Calculated properties

Crystal, Symmetry, Theory, Remark, Result, observed
a-Ca₂Ta₂O₇/4H-SiC insulator-semiconductor interface, -, r²SCAN with hybrid band edges, a learned potential made the glass; this method failed a lab check: barrier for electrons, conduction band offset (barrier for electrons) 0.264 eV, -
"L21 Co₂FeAl(110) on top of fluorite CaF₂(110), fit 2", -, r²SCAN+rVV10, -, shortest nearest-neighbor distance across the interface 1.89 Å; interfacial dipole 2.27 eV, -
Ge(110)–Os interface, -, r²SCAN with HSE06 band edges, this method failed a lab check: a barrier's change between two nitrides or other such compounds on Si or Ge, Φ_Bn 0.332 eV; Φ_Bp 0.321 eV, "Os on Ge: Schottky barrier for electrons = 0.4 eV (300 K, n-type)"
trigonal HfS₂(0001)/rhombohedral B₆As(0001) heterojunction, -, r²SCAN+rVV10 with HSE06 band edges, -, valence band offset E_v(HfS₂) − E_v(B₆As) 1.55 eV; conduction band offset E_c(HfS₂) − E_c(B₆As) 0.00964 eV, -
"cubic SrSe(100)/tetragonal InGaSb₂(100) [zincblende (110)] heterojunction, fit 2", -, r²SCAN+rVV10 with HSE06 band edges, -, valence band offset E_v(SrSe) − E_v(InGaSb₂) -1.47 eV; conduction band offset E_c(SrSe) − E_c(InGaSb₂) 1.35 eV, -
GaIrTi₆ (100), Pm3̄, GGA-PBEsol, -, E_surf 2.1 J/m², -
cubic GaAs(110)/rhombohedral BiFeO₃(112̄0) heterojunction, -, r²SCAN+rVV10 with HSE06 band edges, -, valence band offset E_v(GaAs) − E_v(BiFeO₃) 2.24 eV; conduction band offset E_c(GaAs) − E_c(BiFeO₃) 0.166 eV, -
Mg₂PPd₈, P4/mmm, r²SCAN, -, magnetic moment per atom 0.0 μB/atom, -
hexagonal FeSn(0001) on top of trigonal SrMg₂Sb₂(0001), -, r²SCAN+rVV10, this method failed a lab check: work of separation, work of interfacial separation 1.32 J/m², -
CuHf₅Sn₃, P6₃/mcm, r²SCAN+rVV10, -, magnetic moment per atom 0.0 μB/atom, -
cubic AlAs(110) on top of c-BN(110), -, r²SCAN+rVV10, -, work of interfacial separation 0.328 J/m²; shortest nearest-neighbor distance across the interface 1.96 Å; interfacial dipole -0.173 eV, -
Be₃Ru₄Si (113), P4/mmm, r²SCAN, -, E_surf 2.6 J/m², -
Cr(110) on a LaAlO₃(112̄0) (rhombohedral perovskite structure) substrate, -, r²SCAN+rVV10, -, film–substrate separation 1.48 Å, -
1T'-MoTe₂(001) on top of monoclinic ZrO₂(111̄), -, r²SCAN+rVV10, this method failed a lab check: work of separation, work of interfacial separation 0.479 J/m², -
cubic Li₂S(110)/cubic BaO(100) heterojunction, -, r²SCAN+rVV10 with HSE06 band edges, -, valence band offset E_v(Li₂S) − E_v(BaO) 0.207 eV; conduction band offset E_c(Li₂S) − E_c(BaO) 1.30 eV, -
tetragonal NbP(101)/skutterudite CoSb₃(110), -, r²SCAN+rVV10 with HSE06 band edges, this method failed a lab check: a barrier's change between two metals on one substrate, Φ_Bn 0.568 eV; Φ_Bp 0.226 eV, -